DFT results

## monoclinic SnSi4C3Ge2 in No. 8, neutral vacant Si site (site 3 of 4), 30 atoms per supercell
r2SCAN+D3(BJ) results
density of states within about 0.4 eV of the Fermi energy: 0.248 states/eV per atom

## rhombohedral PbCdTe2 in No. 166, substitutional Bi on the Cd site, 25% Bi doping
PBE results
remark: doubtful
density of states within about 0.4 eV of the Fermi energy: 0.245 states/eV per atom

## Zr3VC4 in Pm-3m, Ta substituting for V, 1 in 4
optB88-vdW results
density of states within about 0.4 eV of the Fermi energy: 0.367 states/eV per atom

## trigonal ThRhAl in No. 157, substitutional Pt on the Rh site (next to 6 Al and 3 Th), 1 of 9 replaced
r²SCAN results
density of states within about 0.4 eV of the Fermi energy: 0.585 states/eV per atom

## orthorhombic Ti2MoN3 in No. 71
LDA results
density of states within about 0.4 eV of the Fermi energy: 0.445 states/eV per atom

## cubic Laves phase SrPd2 in No. 227, substitutional Ag on the Pd site, 1 of 16 replaced
r²SCAN results
density of states within about 0.4 eV of the Fermi energy: 0.384 states/eV per atom

## tetragonal Zr4CuHg in No. 123, neutral Cu antisite on the Hg site, 24 atoms per supercell
PBEsol results
density of states within about 0.4 eV of the Fermi energy: 0.845 states/eV per atom

## B2 MgTl in No. 221, neutral native Tl interstitial, 32 atoms per supercell
PBEsol results
density of states within about 0.4 eV of the Fermi energy: 0.386 states/eV per atom